Computed values

When polar orthorhombic HfO2 containing Si on 6.25% of cation sites and uncompensated V_O on 3.12% of O sites (stress-free, Hf30Si2O62 SQS supercell, one configuration) is calculated with HSE06 on r²SCAN+rVV10 geometries (remark: not checked against measurements), the calculated VBM–CBM gap (counting any defect levels) is 2.3 eV.

When zinc blende GaN with Lu on 25% of the cation sites (stress-free, one quasi-random Ga36Lu12N48 cell) is calculated with r²SCAN+rVV10 (remark: the same calculation in HSE06 missed its lab check), the calculated VBM–CBM gap (counting any defect levels) is 2.4 eV.

When perovskite SrTiO3:Ca (4 Ca_Sr per 8 f.u.) (one quasi-random cell, stress-free, space group Pmm2) is calculated with DD-PBE0 on r²SCAN+rVV10 geometries (remark: not checked against measurements), the calculated VBM–CBM gap is 3.6 eV.

When tetragonal P42/nmc HfO2 with Lu substituting 18.8% of the cation sites and charge-compensating vacancies on 4.69% of the O sites (stress-free, Hf26Lu6O61 SQS supercell, one configuration) is calculated with HSE06 on r²SCAN+rVV10 geometries (remark: not checked against measurements; the tetragonal cell is distorted, and is tetragonal only on average; nearer to cubic than to tetragonal), the calculated VBM–CBM gap (counting any defect levels) is 5.9 eV.

We ran HSE06 on r²SCAN+rVV10 geometries on Gd-doped m-HfO2 (P21/c), 6.25 cat% Gd, with 1.56% compensating O vacancies (epitaxially strained to the (001) plane of the polar phase at 0% biaxial strain, in its own lowest-energy orientation, single Hf30Gd2O63 SQS) (remark: not checked against measurements; 4f levels left out) and found that its calculated VBM–CBM gap (counting any defect levels) is 5.5 eV.

When wurtzite Al0.67Sc0.33N:Ti with 12.5% cation-site substitution and 4.17% of cation sites vacant for charge compensation (zero stress, single Al24Sc16Ti6N48 SQS, homogeneous polarization switching via the nonpolar h-BN-like phase) is calculated with HSE06 on r²SCAN+rVV10 geometries, the calculated VBM–CBM gap (at the transition state) is 2.5 eV.

We ran HSE06 on BeO (wurtzite), Mg content 25% of cation sites (stress-free, Be36Mg12O48 SQS supercell, one configuration) (remark: this method missed its lab check) and found that its calculated VBM–CBM gap (counting any defect levels) is 7.6 eV.

When AlN, layered hexagonal, buckling suppressed by constraint, Gd dopant on 8.33% of cation sites (Al44Gd4N48 SQS supercell, one configuration, coherent with wurtzite (0001) at 0% biaxial strain) is calculated with HSE06 on r²SCAN+rVV10 geometries (remark: this method missed its lab check; 4f levels left out), the calculated VBM–CBM gap (counting any defect levels) is 3.6 eV.

We ran HSE06 on r²SCAN+rVV10 geometries on 8-layer 3R-WS2 (AbA BcB CaC AbA BcB CaC AbA BcB) (sites labeled bottom to top, uppercase for anions and lowercase for cations) (remark: not checked against measurements) and found that its calculated VBM–CBM gap is 1.5 eV.

When wurtzite GaN alloyed with Zn and Zr at 16.7% and 16.7% of the cation sites, respectively (stress-free, Ga32Zn8Zr8N48 SQS supercell, one configuration) is calculated with HSE06 (remark: this method missed its lab check), the calculated VBM–CBM gap (counting any defect levels) is 2.6 eV.

We ran HSE06 on r²SCAN+rVV10 geometries on wurtzite AlN alloyed with Zn and Hf at 16.7% and 16.7% of the cation sites, respectively (0 GPa, one Al32Zn8Hf8N48 quasirandom supercell, lowest of the unconstrained ferroelectric switching paths found, 48 formula units) and found that its calculated VBM–CBM gap (at the transition state) is 3.2 eV.

We ran HSE06 on r²SCAN+rVV10 geometries on GaN:Ca,Zr (4.17 and 4.17 cat%, respectively), layered hexagonal structure with the layers fixed flat (stress-free, Ga44Ca2Zr2N48 SQS supercell, one configuration) (remark: this method missed its lab check) and found that its calculated VBM–CBM gap (counting any defect levels) is 2.6 eV.

We ran LDA on Co-doped m-HfO2 (P21/c), 6.25 cat% Co, with 3.12% compensating O vacancies (stress-free, Hf30Co2O62 SQS supercell, one configuration) (remark: not checked against measurements) and found that its calculated VBM–CBM gap (counting any defect levels) is 0.5 eV.

When IrBr3 (C2/m) is calculated with rev-vdW-DF2 (remark: has imaginary modes; on a k-mesh that can miss the band edges), the calculated VBM–CBM gap is 1.4 eV.

When anatase-phase TiO2 ((001) thin film, in-plane strain 50% of that for lattice matching to SrRuO3, film space group I41/amd) is calculated with DD-PBE0 on r²SCAN+rVV10 geometries (remark: not checked against measurements), the calculated VBM–CBM gap is 3.3 eV.

We ran HSE06 on r²SCAN+rVV10 geometries on polar o-ZrO2 co-doped on the cation sublattice with In (3.12%) and Nb (3.12%) (0 GPa, one Zr30InNbO64 quasirandom supercell, lowest of the unconstrained ferroelectric switching paths found, 32 formula units) and found that its calculated VBM–CBM gap (at the transition state) is 4.9 eV.

We ran HSE06 on r²SCAN+rVV10 geometries on ZrO2 in space group Pca2₁ (No. 29) ((111) film, -1% biaxial strain, lowest-barrier unconstrained switching path found, 32 f.u.) and found that its calculated VBM–CBM gap (at the transition state) is 5.6 eV.

When AlN:Zn,W (6.25 and 2.08 cat%, respectively), layered hexagonal structure with the layers fixed flat (stress-free, Al44Zn3WN48 SQS supercell, one configuration) is calculated with LDA (remark: the same calculation in HSE06 missed its lab check), the calculated VBM–CBM gap (counting any defect levels) is 1.1 eV.

When tetragonal P42/nmc ZrO2 with Cd substituting 6.25% of the cation sites and charge-compensating vacancies on 3.12% of the O sites (stress-free, Zr30Cd2O62 SQS supercell, one configuration) is calculated with HSE06 (remark: not checked against measurements; the tetragonal cell is distorted, and is tetragonal only on average), the calculated VBM–CBM gap (counting any defect levels) is 5.2 eV.

We ran HSE06 on r²SCAN+rVV10 geometries on PtSe2 on HfSe2 (antiparallel heterobilayer, AbC BaC stacking) (site letters run upward, cations lowercase and anions uppercase, layers constrained to equal in-plane lattice constants) (remark: not checked against measurements) and found that its calculated VBM–CBM gap is 1.1 eV.

When polar orthorhombic (Pca21) Hf0.5Zr0.5O2 with Y on 6.25% of the cation sites and compensating vacancies on 1.56% of the O sites ((111) film, 0% biaxial strain, Hf15Zr15Y2O63 SQS cell, homogeneous polarization switching via the tetragonal phase) is calculated with HSE06 on r²SCAN+rVV10 geometries, the calculated VBM–CBM gap (at the transition state) is 5.3 eV.

When anatase TiO2 with 2 Al for Ti and 1 O vacancy in 8 formula units (lowest arrangement found, stress-free, space group P-1) is calculated with DD-PBE0 on r²SCAN+rVV10 geometries (remark: not checked against measurements; the anatase cell is partly reconstructed; a lower form of the anatase cell exists), the calculated VBM–CBM gap is 4.5 eV.

When wurtzite AlN with O on 6.25% of the anion sites and compensating vacancies on 2.08% of the cation sites ((0001) film at -1% biaxial strain, Al47N45O3 cell) is calculated with HSE06 on r²SCAN+rVV10 geometries (remark: this method missed its lab check), the calculated VBM–CBM gap (counting any defect levels) is 4.8 eV.

We ran HSE06 on r²SCAN+rVV10 geometries on polar orthorhombic (Pca21) ZrO2 with Gd on 6.25% of the cation sites and compensating vacancies on 1.56% of the O sites ((111) film at -2% biaxial strain, one quasi-random Zr30Gd2O63 cell, uniform polarization reversal with the polar and spacer layers swapping roles) (remark: the polar phase is strongly distorted; 4f levels left out) and found that its calculated VBM–CBM gap (at the transition state) is 5.5 eV.

We ran HSE06 on m-ZrO2 (P21/c) with Ce on 6.25% of cation sites, dopants filling adjacent cation planes in turn normal to the polar-phase b axis (fully relaxed Zr30Ce2O64 supercell) (remark: not checked against measurements) and found that its calculated VBM–CBM gap (counting any defect levels) is 4.2 eV.

We ran HSE06 on r²SCAN+rVV10 geometries on wurtzite AlN with In on 16.7% of the cation sites, with the dopants confined to every second basal plane (stress-free, Al40In8N48 cell) (remark: this method missed its lab check) and found that its calculated VBM–CBM gap (counting any defect levels) is 4.0 eV.

When wurtzite AlN alloyed with Zn and Si at 8.33% and 8.33% of the cation sites, respectively ((0001) film, equibiaxial strain 0%, one SQS realization, cell contents Al40Zn4Si4N48) is calculated with r²SCAN+rVV10 (remark: the same calculation in HSE06 missed its lab check), the calculated VBM–CBM gap (counting any defect levels) is 3.9 eV.

When Gd/Sc co-doped o-HfO2 (nonpolar Pbcn, 3.12 cation% Gd, 3.12 cation% Sc, 1.56% of O sites vacant for charge compensation) (stress-free, Hf30GdScO63 SQS supercell, one configuration) is calculated with HSE06 on r²SCAN+rVV10 geometries (remark: not checked against measurements; 4f levels left out), the calculated VBM–CBM gap (counting any defect levels) is 5.1 eV.

We ran DD-PBE0 on r²SCAN+rVV10 geometries on a (001) superlattice of rutile TiO2 and GeO2 (5 and 1 cation planes in turn, stress-free, space group C2/m) (remark: not checked against measurements) and found that its calculated VBM–CBM gap is 3.1 eV.

When rock salt-type AlN:Zn,Si (16.7% Zn, 16.7% Si, relative to all cations) (stress-free, Al32Zn8Si8N48 SQS supercell, one configuration) is calculated with HSE06 on r²SCAN+rVV10 geometries (remark: this method missed its lab check), the calculated VBM–CBM gap (counting any defect levels) is 4.2 eV.

We ran HSE06 on r²SCAN+rVV10 geometries on monoclinic (P21/c) ZrO2 with Ti on 12.5% of the cation sites (stress-free, one quasi-random Zr28Ti4O64 cell) (remark: not checked against measurements) and found that its calculated VBM–CBM gap (counting any defect levels) is 4.6 eV.

When polar orthorhombic (Pca21) Hf0.5Zr0.5O2 with Co on 3.12% of the cation sites and compensating vacancies on 1.56% of the O sites (at zero stress, one Zr16Hf15CoO63 SQS realization, spatially uniform switching, roles of polar and spacer layers exchanged) is calculated with HSE06 on r²SCAN+rVV10 geometries, the calculated VBM–CBM gap (at the transition state) is 4.6 eV.